Computed values

At the HSE level, As replacing In near the interface of Al2O3 on In-terminated InAs(001) (6.8 Å into the InAs from interface 1, the upper cation-terminated (001) face of InAs against Al2O3, at a site bonded to 4 As) (remark: one site in one model; shallow levels aren't counted) shows a sole stable charge state within the InAs band gap of 2 e.